First-principles data

Formula; Case; Theory; Remark; Result
gaseous Fe(acac)2⁺; sextet, cation of: bis(acetylacetonato)iron; ωB97X-D3(BJ); -; "distance from central Fe to ligand O 1.873 Å; minimum O-Fe-O angle 95 degrees; largest oxygen–iron–oxygen bond angle 117 degrees"
gaseous FeOF2⁺; quartet, cation of: difluorooxoiron; ωB97X-D3(BJ); a ground state's spin is unsure; "r(Fe-O) 1.618 Å; distance from central Fe to ligand F 1.663 Å; θ(F–Fe–F) 144 degrees; angle F-Fe-O 108 degrees"
gaseous Fe(OAc)2; -; PBE0-D3(BJ); -; "Fe-O bond length (central atom to ligand) 2.051 Å; intrinsic atomic orbital partial charge on the central iron 1.36 e; Bader charge of the central Fe atom 1.44 e"
gaseous Fe(OH)2⁺; sextet, cation of: dihydroxoiron; ωB97X-D3(BJ); -; "distance from central Fe to ligand O 1.698 Å; θ(O–Fe–O) 151 degrees"
gaseous FeOF⁻; quintet, anion of: fluorooxoiron; ωB97X-D3(BJ); -; "r(Fe-O) 1.671 Å; r(Fe-F) 1.875 Å; angle F-Fe-O 180 degrees"
gaseous FeOBr; name: bromooxoiron; ωB97X-D3(BJ); -; "r(Fe-O) 1.632 Å; r(Fe-Br) 2.302 Å; angle Br-Fe-O 180 degrees"